V6WMn2 (No. 12) by r2SCAN meta-GGA → mean net atomic charge of V from Bader analysis 0.37 e, mean net atomic charge of W from Bader analysis -0.65 e, mean net atomic charge of Mn from Bader analysis -0.78 e
CaSO3 (No. 14) by r2SCAN meta-GGA → enthalpy of formation -2.31 eV/atom [experiment: CaSO3 (phase not stated): formation enthalpy = -1156 kJ/mol (298 K)]
Mn4SnO8 (No. 12) by r2SCAN+U → average volume per atom 12.2 Å^3/atom
BiMnSbO6 (No. 163) by r2SCAN+U → B/G ratio 2.11, longitudinal wave speed c_L 6.00 km s⁻¹, transverse wave speed c_T 3.23 km s⁻¹, Debye velocity 3.61 km s⁻¹, Debye temperature T_D 461 K, minimum lattice contribution to the thermal conductivity 1.3 W/m·K
CePaAsN2 (I4mm) by r2SCAN meta-GGA → occupation n_2p per N atom 3.6, occupied N 2p band centre relative to the VBM -3.32 eV
ZrTe3 (P21/m) by r2SCAN+rVV10 → dip position in the reflection spectrum 480 nm, reflectivity at the dip 34 %
La3Zn2Si3 (No. 63) by r2SCAN meta-GGA → bare plasma frequency ω_pl 2.44 eV, root mean square (RMS) electron velocity on the Fermi surface 2.73 ×10⁵ m/s, product of resistivity and mean free path 24.3 ×10⁻¹⁶ Ω m², lowest Drude plasma frequency 1.95 eV, maximum plasma frequency 2.65 eV, ρλ along the most favorable axis 20.4 ×10⁻¹⁶ Ω m²
TiRuIr2 (No. 123) by r2SCAN meta-GGA → C_abs/V of a small sphere in water (400–700 nm) 6.6 μm²/μm³, C_abs/V of a small sphere in water (700–1350 nm) 4.3 μm²/μm³
ScZnSn2 (P4/mmm) by r2SCAN meta-GGA → energy width ΔE of the hyperbolic window 0.00 eV, mean imaginary part of the interband dielectric function from 800 to 2500 nm 48
Y5Ru4In (No. 123) by r2SCAN meta-GGA → first-neighbor distance r(Y–Ru) 2.89 angstrom, first-neighbor distance r(Y–In) 3.31 angstrom
WMoRuIr (No. 47) by r2SCAN meta-GGA (remark: metallic, and in good metals electrons carry most of the heat) → electronic thermal conductivity from the Wiedemann–Franz law at 300 K 67 W/m·K, B/G ratio 2.03, longitudinal wave speed c_L 5.81 km s⁻¹, transverse wave speed c_T 3.17 km s⁻¹, Debye velocity 3.53 km s⁻¹, Debye temperature T_D 429 K, minimum lattice contribution to the thermal conductivity 1.1 W/m·K
Sc3GeSe2 (Immm) by r2SCAN meta-GGA → average atomic basin volume of scandium from Bader analysis 11.4 Å3, average atomic basin volume of germanium from Bader analysis 30.7 Å3, average atomic basin volume of selenium from Bader analysis 29.4 Å3
BaMgBiI (No. 166) by r2SCAN+rVV10 → effective mass of holes in the a–b plane 0.75 m_e
V3O5F (No. 38) by r2SCAN+U → average volume per atom 10.2 Å^3/atom
La2ZnIrO6 (No. 14) by r2SCAN meta-GGA → C11 238 GPa, C12 158 GPa, C13 135 GPa, C22 192 GPa, C23 129 GPa, C33 260 GPa
Mg4Pd3As (No. 166) by r2SCAN meta-GGA → C_abs/V of a small sphere in water (400–700 nm) 22 μm²/μm³, C_abs/V of a small sphere in water (700–1350 nm) 5.5 μm²/μm³